Computed values

crystal, symmetry, theory, reflectance at 450 nm [%], reflectance at 550 nm [%], reflectance at 633 nm [%], reflectance at 650 nm [%]
SrMgPdAg, R3m, r2SCAN, 52, 65, 68, 68
Ca2YMg6, P6/mmm, r2SCAN, 64, 63, 65, 66
TiN, P63/mmc, r2SCAN, 38, 61, 63, 62
La3Pt8Ga, R3m, r2SCAN, 53, 54, 52, 51
Ti3Fe2In, P4/mmm, r2SCAN, 47, 52, 55, 56
Ho2InGe2, P4/mbm, r2SCAN, 53, 50, 59, 59
Mg2PdCu, P4/mmm, r2SCAN, 68, 64, 79, 81
CaNi4P2, P42/mnm, r2SCAN, 46, 51, 55, 56
Mg3ZnIn3, Cmmm, r2SCAN, 76, 76, 80, 82
Sc4SiCSb, Cmcm, r2SCAN, 41, 44, 43, 43
HfTaCr, Imma, r2SCAN, 56, 62, 61, 61
Ni2RhGa3, P4/mmm, r2SCAN, 42, 47, 47, 47
HfFeCoSn, F-43m, r2SCAN, 45, 41, 42, 41
Y2ScAlC, P4/mmm, r2SCAN, 54, 48, 47, 46
Hf3Co2Rh, Cmmm, r2SCAN, 45, 44, 44, 44
SrCrN3, Cmcm, r2SCAN, 42, 46, 43, 43